When Pd substituting for Ag (site 1 of 3) in Sr2Ag4SnGe3 (space group C222) (1 in 12) is calculated with HSE06, the density of states within about 0.4 eV of the Fermi energy is 0.366 states/eV per atom.

We ran GGA-PBEsol on LiBa3Ta2O9 (space group P-3m1, no. 164) and found that its density of states within about 0.4 eV of the Fermi energy is 0.643 states/eV per atom.

When MgScNiCu (space group F-43m) is calculated with r²SCAN, the density of states within about 0.4 eV of the Fermi energy is 0.626 states/eV per atom.

When Mn substituting for Ir in Mg2IrAl3 (space group R-3m) (1 in 8) is calculated with HSE06, the density of states within about 0.4 eV of the Fermi energy is 0.294 states/eV per atom, the electron spin polarization in an energy window around E_F is 1.57 %, the net μ_spin per cell is 3.609 μB and the largest on-site spin moment is 3.829 μB.

We ran SCAN+rVV10 on CoNi5S8 (space group F-43m, no. 216) and found that its density of states within about 0.4 eV of the Fermi energy is 0.527 states/eV per atom.

We ran GGA-PBEsol on Pd substituting for Pt in Hf2V3Pt (space group R-3m) (1 in 4) and found that its density of states within about 0.4 eV of the Fermi energy is 0.898 states/eV per atom.

We ran HISS on the neutral V_Ga defect (3-fold site) in Sr6Ga5N (space group R-3c, no. 167) (24-atom cell) and found that its density of states within about 0.4 eV of the Fermi energy is 0.384 states/eV per atom.

When the neutral Si_Sb defect in VSiSb (space group P4/nmm, no. 129) (24-atom cell) is calculated with MS0, the density of states within about 0.4 eV of the Fermi energy is 0.310 states/eV per atom.

When the Pb_In defect in ScZrIn (space group P63/mmc, no. 194) (1 in 12) is calculated with BEEF-vdW (remark: doubtful: the cells may differ in a second way, such as a distortion that only some of them made, so their differences needn't come from the stated change), the density of states within about 0.4 eV of the Fermi energy is 1.200 states/eV per atom.

When the As_Ge defect in IrNiGe2Si2 (space group R-3m, no. 166) (1 in 8) is calculated with BLYP, the density of states within about 0.4 eV of the Fermi energy is 0.314 states/eV per atom.

When the Sn_Ga defect (next to 6 Mg and 3 Sc) in MgScGa (space group P31m, no. 157) (1 in 9) is calculated with MS0, the density of states within about 0.4 eV of the Fermi energy is 0.509 states/eV per atom.

We ran GGA-PBEsol on the Mg_In defect in PdCu4In (space group F-43m, no. 216) (1 in 4) and found that its density of states within about 0.4 eV of the Fermi energy is 0.367 states/eV per atom.

We ran BLYP on Pb substituting for Ge in CaPtGeSi2 (space group I4mm) (1 in 9) and found that its density of states within about 0.4 eV of the Fermi energy is 0.297 states/eV per atom.

We ran AM05 on the neutral V_Sc defect in Sc2NO (space group R-3m, no. 166) (28-atom cell) and found that its density of states within about 0.4 eV of the Fermi energy is 0.232 states/eV per atom.

We ran GGA-PBEsol on Ge substituting for Bi in Ca5Bi3 (space group P63/mcm) (1 in 12) and found that its density of states within about 0.4 eV of the Fermi energy is 0.317 states/eV per atom.

When the neutral V_Si defect (next to 6 Au and 3 Y) in YAuSi (space group P31m, no. 157) (27-atom cell) is calculated with TM, the density of states within about 0.4 eV of the Fermi energy is 0.308 states/eV per atom.

We ran HSE06 on the Ba_Sr defect in SrMgNiGa (space group R3m, no. 160) (1 in 8) and found that its density of states within about 0.4 eV of the Fermi energy is 0.504 states/eV per atom.

We ran r²SCAN on the neutral Pt_Pd defect in CaPt3PdB (space group P6/mmm, no. 191) (36-atom cell) and found that its density of states within about 0.4 eV of the Fermi energy is 0.415 states/eV per atom.

When the neutral V_Hf defect (site 1 of 3) in YHf5N6 (space group C2/m, no. 12) (36-atom cell) is calculated with rMS-RPBEl, the density of states within about 0.4 eV of the Fermi energy is 0.208 states/eV per atom.

When TaTi9Rh6 (space group Cmmm, no. 65) (close pair) is calculated with GGA-PBEsol, the density of states within about 0.4 eV of the Fermi energy is 0.903 states/eV per atom.

When the Ag_Cu defect (10-fold site) in Ir2Cu3Al5 (space group C2/m, no. 12) (1 in 12) is calculated with r²SCAN, the density of states within about 0.4 eV of the Fermi energy is 0.302 states/eV per atom.

When In5N2PAs2 (space group Cm, no. 8) is calculated with LDA, the density of states within about 0.4 eV of the Fermi energy is 0.111 states/eV per atom.

We ran GGA-PBEsol on the Pt_Ni defect in Ti2Ni2Zn3 (space group R-3m, no. 166) (1 in 8) and found that its density of states within about 0.4 eV of the Fermi energy is 0.499 states/eV per atom.

We ran LDA on the Ru_Ta defect in Ta2PdS6 (space group C2/m, no. 12) (1 in 6) and found that its density of states within about 0.4 eV of the Fermi energy is 0.192 states/eV per atom.

We ran HSE06 on Rb substituting for K in a sheet of KOsOCl4 (1 in 4) and found that its density of states within about 0.4 eV of the Fermi energy is 0.041 states/eV per atom, its electron spin polarization in an energy window around E_F is -77.67 % and its largest on-site spin moment is 1.281 μB.

When the Rb_Ba defect in BaAuGe (space group P63/mmc, no. 194) (5.56% Rb) is calculated with HSE06, the density of states within about 0.4 eV of the Fermi energy is 0.591 states/eV per atom.

We ran HSE06+D3(BJ) on the Ta_Hf defect (13-fold site) in Hf3Te2 (space group I4/mmm, no. 139) (1 in 15) and found that its density of states within about 0.4 eV of the Fermi energy is 0.362 states/eV per atom.

When the Ge_Al defect (site 6 of 10) in AgAl5 (space group P3m1, no. 156) (1 in 40) is calculated with vdW-DF2, the density of states within about 0.4 eV of the Fermi energy is 0.373 states/eV per atom.

We ran r²SCAN+SOC on a neutral Ca vacancy in CaPt3P (space group C2/m) (30-atom cell) and found that its density of states within about 0.4 eV of the Fermi energy is 0.385 states/eV per atom.

We ran GGA-PBEsol on the Si_Sb defect (4-fold site) in UPdSb2 (space group P4/nmm, no. 129) (1 in 16) and found that its density of states within about 0.4 eV of the Fermi energy is 1.792 states/eV per atom, its electron spin polarization in an energy window around E_F is -1.30 %, its net μ_spin per cell is 0.308 μB and its largest on-site spin moment is 1.924 μB.

When Y8Sb3Te4 (space group C2/m, no. 12) is calculated with r²SCAN+SOC, the density of states within about 0.4 eV of the Fermi energy is 0.464 states/eV per atom.

When a neutral Nb vacancy (site 3 of 3) in Nb5Ir7 (space group Pmm2) (24-atom cell) is calculated with GGA-PBEsol, the density of states within about 0.4 eV of the Fermi energy is 0.847 states/eV per atom.